First-principles data

1. SrBi2O4 (C2/m): r²SCAN+rVV10 specific heat at constant volume at 298 K 0.259 J/g·K
2. rhombohedral CsDyS2 (R-3m, #166): r²SCAN+rVV10 specific heat at constant volume at 298 K 0.262 J/g·K
3. Bi3ScS6 (R-3): r²SCAN+rVV10 specific heat at constant volume at 298 K 0.270 J/g·K
4. trigonal Mg3Ta6O11 (P-3m1, #164): r2SCAN meta-GGA specific heat at constant volume at 298 K 0.288 J/g·K
5. cubic Na2Te (Fm-3m, #225): r²SCAN+rVV10 specific heat at constant volume at 298 K 0.417 J/g·K
6. rhombohedral CsK2Ag3Bi2 (R-3m, #166): r²SCAN+rVV10 specific heat at constant volume at 298 K 0.206 J/g·K
7. NiGa2GeO6 (C2/c): r²SCAN+U specific heat at constant volume at 298 K 0.492 J/g·K
8. Sr3Pt2O6 (C2/c): r2SCAN meta-GGA specific heat at constant volume at 298 K 0.299 J/g·K